With GGA-PBEsol, we obtain for Bi diffusion within the Σ5 symmetric tilt grain boundary with (210) boundary plane and [001] tilt axis in fcc Ir (remark: the same calculation in r2SCAN missed its lab check) an activation energy including any defect formation (along [001]) of 3.35 eV, an activation energy including any defect formation (along [1-20]) of 3.74 eV, an activation energy in the easiest direction minus the bulk's of -0.49 eV and an activation energy in the easiest direction minus the bulk's, plus the segregation energy of -2.95 eV.
With PBEsol ΔSCF on r2SCAN+rVV10 geometries, we obtain for a C atom (in C3H7O2V; bonded to 3 H and C; one of 2 alike) of the adsorbed product of the step O-VO(OiPr)2* + H → O-VO(OiPr)* + iPrOH (earlier: VO(OiPr)3 binds at O-H and loses OiPr as iPrOH) on hydroxylated α-cristobalite SiO2(101) (single silanols, 4.9 OH/nm²) (coverage 0.61 per nm²) (remark: not checked against measurements; the product may have lower forms) a core-level C 1s binding-energy shift (relative to C bonded to 3 H and C in gaseous VO(OiPr)3) of -0.38 eV.
Calculations on the reaction H2Se(g) → SeH* + H* (dissociative adsorption; SeH goes to the Ga atom and H to the Sb atom) at two bonded surface atoms (bare Ga and bare Sb) on bare GaSb(110) surface (1.58 nm² cell) with r2SCAN+rVV10 yield a length of the new Se-Ga bond in the product of 2.37 Å and a length of the new H-Sb bond in the product of 1.71 Å.
Calculations on rhodium substituting for nitrogen in titanium aluminum nitride (TiAlN2) in I4_1/amd, No. 141 (an ordered alloy) with PBEsol on r2SCAN geometries (remark: not checked against measurements) yield a solution energy (against bulk Rh and N2) of 7.97 eV.
Calculations on a Pt atom (in C8H13Pt; bonded to 7 C, and to Al of the surface) of the adsorbed product of the step Pt(MeCp)Me3 → Pt(MeCp)Me2* + Me* on clean Al(111) surface (coverage 0.91 per nm²) with r2SCAN on r2SCAN+rVV10 geometries (remark: the product may have lower forms) yield a Bader charge of Pt (ground state) of -0.17 e, a Bader charge of Pt (with the core hole, counting its charge) of -0.02 e and an adsorbate's gain of Bader electrons with the core hole (which overstates the charge transfer) of 0.56.
Calculations on the reaction N-H* + Ti(OiPr)4 → N-Ti(OiPr)3* + iPrOH (first ligand exchange) on TiN(111) with a full monolayer of NH in the next-layer N positions (0.93 nm² cell) with RPBE//r2SCAN+rVV10 (remark: r2SCAN+rVV10 missed its lab check on barriers; a higher saddle may lie on the way; the path ends above the lowest product, and the step's own rise may be far lower) yield an overall barrier (largest rise from any state to a later one, desorption included) of 2.69 eV.
With r²SCAN, we obtain for a fluorine–hydrogen defect pair (F_O–H_i) in wurtzite beryllium oxide in P6_3mc, No. 186 (charge 0, Cs symmetry, atom: the defect's H, with 2 Be as neighbours) a single-atom (Einstein) wavenumber (stiffest axis, with all other atoms held) of 2401 cm-1, a single-atom (Einstein) wavenumber (middle axis, with all other atoms held) of 1335 cm-1 and a single-atom (Einstein) wavenumber (softest axis, with all other atoms held) of 1203 cm-1.
With rev-vdW-DF2, we obtain for the band of the Si-O stretch of O bonded to two Al and Si (one mode per cell) at the reacting site after the step O-H* + SiPh(OMe)3 → O-SiPh(OMe)2* + MeOH on hydroxylated α-Al2O3(0001) (15.3 bridging OH/nm²) (1.4 nm² cell) (remark: not checked against measurements; the product may have lower forms) an infrared intensity (per cell, field normal to the surface) of 160 km/mol.
With r2SCAN+rVV10//rev-vdW-DF2, we obtain for W(CH3)(CH)(ads) → W(CH3)(ads) + CH(ads) on W(110) (remark: this method puts whole depositions too far uphill) a reaction energy (each species adsorbed separately) of 0.06 eV.
With ωB97M-V//r2SCAN+rVV10, we obtain for SiCl2 on the fully Si–H terminated Si(111) surface (coverage 0.87 per nm², intact) (remark: not checked against measurements) an adsorption energy (negative if bound) of -0.29 eV.
With HSE, we obtain for a carbon–nitrogen defect pair (C_O–N_O) in ordered Hf0.5Zr0.5O2 in Pc, No. 7 (polar orthorhombic phase, Hf and Zr in alternate (001) planes, charge 0, spin 1/2, on the O site with 2 Hf and 2 Zr at a mean 2.19 Å and the O site with 2 Hf and 2 Zr at a mean 2.19 Å, about C1 symmetry) a net spin on all the C atoms of 0.54 electrons, a net spin on all the Hf atoms of 0.16 electrons, a net spin on all the N atoms of 0.16 electrons, a net spin on all the O atoms of 0.14 electrons and a net spin on all the Zr atoms of 0.01 electrons.
With r²SCAN, we obtain for an O atom (bonded to 1 Ga and 2 Zn; 3.02 Å from the defect) at interstitial H (charge +1; as a hydroxyl; nearest metals Zn at 2.4 Å, Ga at 2.5 Å, Zn at 2.6 Å, Ga at 2.6 Å and Zn at 2.8 Å) in amorphous Ga-Zn oxide (Ga:Zn = 1:5) (remark: such values missed their lab check; a learned potential made the glass) a quadrupole coupling C_Q of ¹⁷O of 3.62 MHz and a field-gradient asymmetry η of 0.71.
With r²SCAN, we obtain for an aluminum–tungsten defect pair (Al_In–W_In) in bixbyite indium oxide in Ia-3, No. 206 (charge +3, on the In site with 6 O at 2.13 to 2.23 Å) (remark: such values missed their lab check) an initial-state O 1s binding-energy shift from the perfect crystal (one atom 2.9 Å from the defect's centre, the higher in value of 2 sorts there) of 1.93 eV, an initial-state O 1s binding-energy shift from the perfect crystal (one atom 3.2 Å from the defect's centre) of 0.67 eV, an initial-state O 1s binding-energy shift from the perfect crystal (one atom 3.5 Å from the defect's centre) of 1.84 eV and an initial-state O 1s binding-energy shift from the perfect crystal (one atom 3.6 Å from the defect's centre) of 0.72 eV.
Calculations on the aqueous cleavage of the Zr-O bond of ZrF3-OSi(OH)3 (a cluster model of a silicate of Zr) by H3PO4 (3 further explicit waters, etchant at 1 mol/L, an alternative to the lowest path found, a path on which the metal first binds the new group) with ωB97M-V/C-PCM//B3LYP-D4 (remark: this method missed its lab check; the metal has fewer neighbors than in many solids, so may react far more easily than its film; the metal may hold too few waters; ωB97M-V's barriers on metals are below measured ones; forms with a further bridge, which can be much lower, were left out) yield a Gibbs energy barrier at 25 °C (largest rise from the reactants or any minimum reached first) of 38.3 kJ/mol.
With r2SCAN+rVV10, we obtain for a short-circuited metal-insulator-metal stack (metal: Mo(110), insulator: wurtzite Al0.67Sc0.33N(0001)) (8 cation planes thick, ordered alloy with zigzag chains of the rarer cation, bcc Mo strained to fit the film, abrupt single-domain model, polarized from bottom to top, with one N moved from the film's outermost layer into the electrode at the bottom interface, one per 83 Å², neutral cell, planes counted from the interface that the polarization points away from) (remark: not checked against measurements) an out-of-plane polar cation-anion offset in cation plane 1 of 0.50 Å, an out-of-plane polar cation-anion offset in cation plane 2 of 0.51 Å, an out-of-plane polar cation-anion offset in cation plane 3 of 0.51 Å, an out-of-plane polar cation-anion offset in cation plane 4 of 0.52 Å, an out-of-plane polar cation-anion offset in cation plane 5 of 0.52 Å and an out-of-plane polar cation-anion offset in cation plane 6 of 0.52 Å.
Calculations on sodium at an interstitial site in B1 magnesium oxide (charge +1, no free-carrier scattering, 1e20 defects/cm³) with PBEsol (partly with r2SCAN force constants) + T-matrix and Boltzmann transport (remark: the same calculation in r2SCAN missed its lab check on dopants that give free carriers; the defect's scattering is probably a little low; may not be converged in the phonon mesh) yield a reduction of the lattice thermal conductivity at 300 K of 37 % and an added thermal resistivity at 300 K of 11 m K/kW.